{"formula": "orthorhombic ScB₂N₃", "sg": "Cmcm", "case": "pressurized to 4 GPa", "xc": "rev-vdW-DF2", "theoretical band gap [eV]": 1.5}
{"formula": "orthorhombic Cu₃Pt₂CoFe₂", "sg": "Pmm2", "xc": "EAM (force field)", "compression modulus [GPa]": 157}
{"formula": "monoclinic InB₄N₃As₂", "sg": "Cm", "xc": "PET-OMAD-S+D3(BJ) (machine-learned potential)", "lowest optical-branch frequency at the BZ center (negative for an imaginary mode) [1/cm]": -110.5}
{"formula": "hexagonal MoN", "sg": "P6₃/mmc", "case": "ε = +2.4% along [0001], all other strain components zero", "xc": "DFT-r2SCAN", "theoretical band gap [eV]": 0.0, "expt.": "unstrained MoN (phase not stated): band gap = 0 eV (a metal, no gap)"}
{"formula": "rhombohedral BiSbSe₃", "sg": "R3m", "case": "-0.5% uniaxial deformation along [11-20]", "xc": "DFT (LDA)", "ΔE vs. the undeformed cell [meV per atom]": 0.161, "applied uniaxial stress (σ > 0 for tension) [GPa]": -0.375}
{"formula": "Be3ZnO4", "sg": "Amm2", "xc": "DFT-PBEsol", "lattice parameter a [Å]": 2.779, "cell length b [Å]": 6.719, "c [Å]": 7.193, "theoretical density [g cm⁻³]": 3.867, "average nearest-neighbour interatomic distance [Å]": 1.659, "shortest center-to-vertex distance in the O coordination polyhedron [Å]": 1.587}
{"formula": "CrVO4", "sg": "Imma", "xc": "rSCAN", "remark": "doubtful: it includes the strain energy of another functional's geometry", "structural energy difference relative to the Cmmm form [meV per atom]": 5.54}
{"formula": "Zr3TiO8", "sg": "Pmmm", "xc": "DFT-r2SCAN", "hole effective mass (harmonic mean over directions) [mₑ]": 0.670}
{"formula": "trigonal SnGe₃C₄", "sg": "P3m1", "xc": "MACE-MPA-0 (machine-learned potential)", "formation energy from the elements [eV/atom]": 0.5}
{"formula": "tetragonal ZnCdTe₂", "sg": "P-4m2", "case": "+2.4% (110) biaxial strain", "xc": "PET-OMat-S (machine-learned potential)", "volume [Å3/atom]": 33}
{"formula": "orthorhombic NbTaN₂", "sg": "Imm2", "xc": "DFT-PBE", "longest Nb bond length in the first coordination shell [Å]": 2.235}
{"formula": "Sn4S5Se3", "sg": "Cm", "xc": "DFT-PBEsol", "shortest center-to-vertex distance in the Sn coordination polyhedron [Å]": 2.570, "longest Sn bond length in the first coordination shell [Å]": 2.701}
{"formula": "orthorhombic CuIrMo₂", "sg": "Pmm2", "xc": "DFT (LDA)", "volume [Å3/atom]": 14}
{"formula": "orthorhombic VTaO₅", "sg": "Cmmm", "case": "pressurized to 6 GPa", "xc": "DFT-r2SCAN", "lattice parameter a [Å]": 7.242, "cell length b [Å]": 8.890, "c [Å]": 7.136, "theoretical density [g cm⁻³]": 4.509, "average nearest-neighbour interatomic distance [Å]": 1.804, "shortest center-to-vertex distance in the O coordination polyhedron [Å]": 1.745}
{"formula": "monoclinic SiGe", "sg": "Cm", "xc": "MACE-MPA-0 (machine-learned potential)", "compression modulus [GPa]": 78}
{"formula": "trigonal MoVN₂", "sg": "P-3m1", "xc": "PET-OMat-S (machine-learned potential)", "formation energy from the elements [eV/atom]": -0.8}